Simulation summary

MgNiZn₁₁ in #2, point defect Ga_Zn (next to 10 Zn), sublattice concentration 1/22 by PBEsol => density of states within about 0.4 eV of the Fermi energy 0.304 states/eV per atom
Ca3Nb3Ir6Al2Zn in F222 by HSE06 => density of states within about 0.4 eV of the Fermi energy 0.518 states/eV per atom
ScTiNi₄Al₂ in #123, point defect W_Ti, sublattice concentration 1/4 by BEEF-vdW => density of states within about 0.4 eV of the Fermi energy 0.701 states/eV per atom
Mn₂Ni₃Cu₃ in #155 by PBEsol => density of states within about 0.4 eV of the Fermi energy 0.752 states/eV per atom, spin polarization near the Fermi level 9.83 %, maximum local spin moment 3.293 μ_B
Tb₂Mo₃Si₄ in #14 by PBEsol => density of states within about 0.4 eV of the Fermi energy 1.679 states/eV per atom, spin polarization near the Fermi level -72.55 %, maximum local spin moment 5.950 μ_B
BaPdAgSb₂ in #129, point defect V_Ba×, periodic cell with 30 atoms by HSE06 => density of states within about 0.4 eV of the Fermi energy 0.364 states/eV per atom
L12 TiAl₃ in #221 by BLYP => density of states within about 0.4 eV of the Fermi energy 0.548 states/eV per atom
Sn2Si5C6Ge in P1 by N12 => density of states within about 0.4 eV of the Fermi energy 0.094 states/eV per atom
NaIrPb₂O₆ in #146, point defect Pb_Na×, periodic cell with 40 atoms by r2SCAN+SOC => density of states within about 0.4 eV of the Fermi energy 0.334 states/eV per atom
Ca₂Rh₃P in #166 by HISS => density of states within about 0.4 eV of the Fermi energy 0.330 states/eV per atom
Pt₂Pd₈Sn in #2 by SOGGA11 => density of states within about 0.4 eV of the Fermi energy 1.188 states/eV per atom
IrNi3Si2 in Pmc21 by vdW-DF3-opt1 => density of states within about 0.4 eV of the Fermi energy 0.307 states/eV per atom
La₃InO₃ in #12, point defect V_O× (site 2 of 3), periodic cell with 28 atoms by LDA (remark: doubtful) => density of states within about 0.4 eV of the Fermi energy 0.302 states/eV per atom
Fe₃Co₅ in #166, point defect V_Co× (next to 8 Co), periodic cell with 32 atoms by PBEsol => density of states within about 0.4 eV of the Fermi energy 0.871 states/eV per atom, spin polarization near the Fermi level -59.00 %, net μ_spin per cell 64.24 μ_B, maximum local spin moment 2.751 μ_B
Ti₃Ge in #139, point defect Bi_Ge, sublattice concentration 1/9 by HISS => density of states within about 0.4 eV of the Fermi energy 0.597 states/eV per atom
HfTi₄N₄ in #87 by HSE06 => density of states within about 0.4 eV of the Fermi energy 0.362 states/eV per atom
Ti2MoCo in Fm-3m, Hf substituting for Ti, 1 in 16 by HSE06 => density of states within about 0.4 eV of the Fermi energy 0.493 states/eV per atom
MgScZr2C in P4/mmm by LDA => density of states within about 0.4 eV of the Fermi energy 0.762 states/eV per atom
W₃MoCu₂Al₁₀ in #123, point defect Ge_Al (next to 6 Al, 2 Cu, 1 Mo and 3 W), sublattice concentration 1/20 by r2SCAN+SOC => density of states within about 0.4 eV of the Fermi energy 0.195 states/eV per atom
Ag₁₅In₄Sn in #123 by LDA => density of states within about 0.4 eV of the Fermi energy 0.303 states/eV per atom
Ti3RuPd4 in P4/mmm by HSE06 => density of states within about 0.4 eV of the Fermi energy 0.340 states/eV per atom
BaMn₂PAs in #107, point defect Al_Mn, sublattice concentration 1/10 by PBEsol (remark: doubtful: the cells may be in different spin or electronic states, so their differences needn't come from the stated change) => density of states within about 0.4 eV of the Fermi energy 0.721 states/eV per atom
L12 PuAl₃ by LDA+SOC (remark: not the ground state) => density of states within about 0.4 eV of the Fermi energy 1.437 states/eV per atom, maximum local spin moment 4.230 μ_B, largest orbital moment magnitude on any atom 2.384 μ_B
β-NbPt₃, point defect Mn_Pt (site 1 of 4), with 4.17% manganese by HSE06 => density of states within about 0.4 eV of the Fermi energy 0.344 states/eV per atom, spin polarization near the Fermi level -9.18 %, net μ_spin per cell 3.475 μ_B, maximum local spin moment 4.305 μ_B
Cu₇GaAl₄ in #2, point defect Ga_Al× (next to 4 Al and 8 Cu), periodic cell with 24 atoms by PBEsol => density of states within about 0.4 eV of the Fermi energy 0.232 states/eV per atom
ScCo₄Zn in #216, point defect Co_Sc×, periodic cell with 24 atoms by PBEsol => density of states within about 0.4 eV of the Fermi energy 1.184 states/eV per atom, spin polarization near the Fermi level -57.99 %, net μ_spin per cell 22.42 μ_B, maximum local spin moment 1.802 μ_B
V₃SiC in #63, point defect N_C, sublattice concentration 1/6 by AM05 => density of states within about 0.4 eV of the Fermi energy 0.643 states/eV per atom
B2 MnPd, point defect Cu_Mn, sublattice concentration 1/16 by LDA => density of states within about 0.4 eV of the Fermi energy 0.688 states/eV per atom, spin polarization near the Fermi level -3.71 %, net μ_spin per cell 4.636 μ_B, maximum local spin moment 3.730 μ_B
Ba5Ga in P4/mmm by mBEEF => density of states within about 0.4 eV of the Fermi energy 1.304 states/eV per atom
MgY₂Cu₂ in #127 by LDA => density of states within about 0.4 eV of the Fermi energy 0.865 states/eV per atom
Co₂AuSe₄ in #141, point defect Bᵢ×, periodic cell with 28 atoms by HSEsol => density of states within about 0.4 eV of the Fermi energy 0.186 states/eV per atom
Ba₂CuO₃ in #71 by PBEsol => density of states within about 0.4 eV of the Fermi energy 0.125 states/eV per atom